Calculated properties

- Ta7N9 in No. 71, (110) surface: DFT (r2SCAN) surface energy 1.42 J/m²
- CaNd3Ru4O12 in No. 6, (100) surface: DFT (r2SCAN) surface energy 1.45 J/m²
- LaPrNi8Ru2 in No. 25, (001) surface: DFT (r2SCAN) surface energy 1.59 J/m²
- Sr5O2(AsO3)(AsO4) in No. 1, (100) surface: DFT (r2SCAN) surface energy 0.60 J/m²
- Nd3Ac5O12 in No. 156, (11-20) surface: DFT (r2SCAN) surface energy 1.22 J/m²
- Ni8Cr2O11 in No. 2, (101) surface: r2SCAN+U surface energy 1.78 J/m²
- VWO5 in No. 85, (001) surface: r2SCAN+U+rVV10 surface energy 0.38 J/m²
- In2TiO5 in No. 62, (100) surface: DFT (r2SCAN) surface energy 1.01 J/m²
- Er2RhSi3 in No. 70, (113) surface: r2SCAN+rVV10 surface energy 1.69 J/m²
- ZrTiSe4 in No. 10, (001) surface: vdW-DF3-opt2 surface energy 0.20 J/m²
- NaHfS2 in No. 194, (10-10) surface: DFT (r2SCAN) surface energy 0.64 J/m²
- elpasolite Cs2NaBiCl6, (210) surface: r2SCAN+rVV10 surface energy 0.32 J/m²